r2SCAN predicts that LaZn3N3 (space group P63/mmc) has an energy above the hull (EAH) of 14 meV per atom, a cohesive energy (E_coh) of 3.72 eV per atom and a density ρ of 6.72 g/cc.
r2SCAN gives ScIrPdAl (space group F4̄3m, cubic) an average Sc Bader charge of 1.62 e, an average Ir Bader charge of -2.27 e, an average Pd Bader charge of -1.11 e and an average Al Bader charge of 1.76 e.
r²SCAN+rVV10 predicts that SrAuScTe₃ (space group Pnma, orthorhombic) has an effective mass of electrons of 0.93 m_e.
r²SCAN+rVV10 predicts that Ta2RhSe6 (space group C2/m) has an ε1 at 633 nm of 11 and an ε″(633 nm) of 6.1.
r2SCAN gives Zr₆Co₂Ir (space group Immm, orthorhombic) a product of resistivity and electron mean free path along the least favourable axis of 29.0 ×10⁻¹⁶ Ω m².
r²SCAN+rVV10 predicts that AuAsTe (space group Cm, monoclinic) has a width of the hyperbolic frequency range of 0.00 eV and an absorptive part ε2 of the interband dielectric function averaged from 800 to 2500 nm of 41.
r2SCAN gives Ti₃AsN (space group Cmcm, orthorhombic) an E_form of -1.40 eV per atom.
r2SCAN gives TiNiRhCu (space group Pmmm, orthorhombic) (remark: metallic, and in good metals electrons carry most of the heat) a bulk modulus divided by modulus of rigidity of 2.14, a longitudinal wave speed cL of 6.12 km s⁻¹, a sound velocity vT (shear mode) of 3.28 km s⁻¹, a mean sound speed of 3.67 km s⁻¹, a θ_Debye of 469 K and a minimal lattice thermal conductivity (k_min) of 1.3 W/m-K.
r²SCAN+rVV10 gives TlPdH₂F₈ (space group P1̄, triclinic) an energy above the hull (EAH) of 68 meV per atom, a cohesive energy (E_coh) of 3.23 eV per atom, a density ρ of 5.76 g/cc and a ΔEf with SOC of -1.671 eV per atom.
r²SCAN+U+rVV10 gives Rb₂CrI₂Cl₂ (space group Cmce, orthorhombic) an avg. Bader vol. (Rb) of 27.7 Å3, an avg. Bader vol. (Cr) of 12.5 Å3, an avg. Bader vol. (I) of 54.2 Å3 and an avg. Bader vol. (Cl) of 28.5 Å3.
r²SCAN+rVV10 predicts that Ti₃Se₂ (space group I4/mmm, tetragonal) has a shear modulus G of 44.1 GPa, a Young's modulus of 107 GPa, a ν of 0.21, a density ρ of 5.39 g/cc, a bulk modulus B of 46.7 GPa and an A^U of 3.6.
r2SCAN gives FeCo₂AuN (space group P4/mmm, tetragonal) an absorptive part ε2 of the interband dielectric function averaged from 800 to 2500 nm of 29.
r2SCAN gives Y2Sc3 (space group R-3m) an intraband plasma frequency of 2.67 eV, an rms band velocity at the Fermi level of 2.73 ×10⁵ m/s, a ρ·λ of 20.2 ×10⁻¹⁶ Ω m², a minimum plasma energy ħω_p of 2.60 eV, a plasma frequency along the direction where it is highest of 2.70 eV and a ρ × λ (best axis) of 19.3 ×10⁻¹⁶ Ω m².
r2SCAN gives Rh2NbGa (space group I4/mmm) an interband ε2 at 3 eV of 26 and an interband ε2 at 5 eV of 12.
r2SCAN gives Na3LiFeH6 (space group R-3m) an E_form of -0.26 eV per atom.
r²SCAN+rVV10 shifted to the HSE06 gap gives MgHfCl₆ (space group P3̄1c, trigonal) an index of refraction at 589 nm for light polarized perpendicular to the c-axis of 1.86 and a refractive index at 589 nm for light polarized along c of 1.84.